First-principles data

crystal, symmetry, system, method, result
ordered InSb0.75P0.25, "P-43m, #215", -, PBEsol, minimum optical phonon frequency ω_min at the Γ point (imaginary modes negative) 42.82 cm^-1
Na3Ag2 intermetallic, "P4/mmm, #123", +1.5% shear strain between [100] and [001], PBEsol, D(E) averaged from about 0.2 eV below to about 0.2 eV above EF 0.283 states/eV per atom; E(ε) − E(0) 0.208 meV atom⁻¹; σ_shear 0.173 GPa
SnSi7, Pm, -, HSEsol, computed minimum direct band gap 0.555 eV
tin lanthanum tantalum oxide (Sn2LaTaO6), "C2/m, #12", -, PBE, formation energy from the elements -2.3 eV/atom